Calculated properties

compound	space group	method	remark	energy of formation [eV per atom]
ZrRuIrAl	F-43m	revTPSS	doubtful: it includes the strain energy of another functional's geometry	-0.87
Ba2PbF6	Immm	GGA-PBEsol	-	-3.35
AgCuAl	I4mm	r²SCAN	-	-0.09
ordered Cd0.5Zn0.5S0.75Se0.25	Cm	SOGGA11	-	-0.58
Ca4MgS5	Immm	r²SCAN	-	-2.27
ordered InSe0.75S0.25	Pm	MACE-MPA-0+D3(BJ) (machine-learned potential)	-	-0.53
BiSbIn6S12	Pm	revTPSS	doubtful: it includes the strain energy of another functional's geometry	-0.51
AlBiO3	C2/m	WC	doubtful: it includes the strain energy of another functional's geometry	-2.13
Ni3Cu5	Cmmm	AM05	doubtful: it includes the strain energy of another functional's geometry	0.03
ordered Zr0.5Ti0.5As	P-3m1	GGA-PBEsol	-	-1.10
NaAcPb2Se4	I-4m2	GGA-PBEsol	-	-1.11
AuSnBi	F-43m	vdW-DF3-opt2	doubtful: it includes the strain energy of another functional's geometry	-0.05
Na5AuBr4	C2/m	HSE	-	-1.40
Pd3AuSb8	R-3	PET-OMAD-S (machine-learned potential)	-	-0.31
Co2Pt6Ni	Fmmm	GGA-PBEsol	-	-0.09
CoAgAl	I4mm	HSE	doubtful: it includes the strain energy of another functional's geometry	0.11